DFT results

Q: What does r2SCAN+rVV10 give for O-precovered Ru(0001) (θ_O = 0.25 ML, hcp hollows, 2×2) with F adsorbed at 15.9 atoms/nm² (lateral cell area of 1.01 nm²) (remark: a rebuilt layer, which a real surface needn't reach; from a provisional projection)?
A: The average ICOHP of intact back bonds to O and Ru before modification, for surface Ru that bonds to 1 added F is -1.67 eV and the mean ICOHP of the retained back-bonds between surface Ru bound to 1 newly introduced F and its O and Ru neighbours, following modification is -1.65 eV.